Calculated properties

HSE06 on r2SCAN+rVV10 geometries gives monoclinic P21/c ZrO₂ with 3.12% cation-site Ca doping and 1.56% of O sites vacant for charge compensation (cell and ions relaxed to zero stress, single Zr₃₁CaO₆₃ SQS cell) (remark: not checked against measurements) a HOMO energy relative to the polar Pca2_1 phase, anion-aligned of 0.00 eV and a CBO with respect to the polar Pca21 phase, aligned at the anions of 0.17 eV.

PBE0-D3(BJ)//ωB97X-D3(BJ) predicts that the gas-phase dissociative ionization e⁻ + Ga(allyl)3 → Ga(allyl)2⁺ + allyl + 2 e⁻ (remark: not checked against measurements) has a 0 K thermochemical limit for the reaction of 8.26 eV.

LAK on r2SCAN geometries gives an O atom (bonded to 2 In and 1 Ga; to 3 In and 1 Ga without the defect; 3.70 Å from the defect) at an O vacancy (charge +2; the missing O was bonded to 3 In and 1 Ga; nearest metals In at 2.2 Å, Ga at 2.4 Å, In at 2.4 Å, In at 2.6 Å and Ga at 3.4 Å) in non-crystalline InGaZnO₄ (remark: such values missed their lab check; a learned potential made the glass) a C_Q(¹⁷O) of 4.33 MHz.

RPBE ΔSCF on r2SCAN+rVV10 geometries predicts that an S atom (bonded to H and C, and to 2 Ru of the surface) of intact adsorbed EtSH on bare RuAl(110) surface (coverage 1.00 × 10¹⁴ cm⁻²) (remark: not checked against measurements; at best metastable, as a reacted form is lower) has a core-level S 2p3/2 binding-energy shift (relative to S bonded to H and C in gaseous EtSH, after adding the adsorbate-free surface's work function) of -0.49 eV.

rev-vdW-DF2 predicts that the bond scission of adsorbed CH₃C(O)O that gives CH₃CO* and O* on iridium (211) (remark: not checked against measurements) has a ΔE of reaction with adsorbates at infinite separation of -0.07 eV.

optB88-vdW//rev-vdW-DF2 gives MoOCl₃* → MoCl₃* + O* on the Si-terminated Mo₃Si(110) surface (remark: this method puts whole depositions too far uphill) a ΔE of reaction with adsorbates at infinite separation of -0.13 eV.

r2SCAN+rVV10//rev-vdW-DF2 gives the reaction Ti(N(CH3)2)* + H* → Ti* + HN(CH3)2* on Si/Ti-terminated C54-TiSi2(131) (axes a < b < c) (remark: this method puts whole depositions too far uphill) a ΔE of reaction with adsorbates at infinite separation of 0.37 eV.

r2SCAN on r2SCAN+rVV10 geometries predicts that an isolated slab with 8 metal-atom layers built from bulk ferroelectric Pca21 HfO₂ in the (010) orientation (bulk P along [001], H₂O surface density of 2 per 26 Å² on each of the two faces) (remark: the same calculation in r2SCAN+rVV10 missed its lab check) has a surface energy per unit area (mean of both faces, relative to the crystal and free H2O at 0 K) of -0.18 J m-2 and a total-energy change on adsorption per H₂O added to the pristine slab (negative if stabilizing) of -1.860 eV.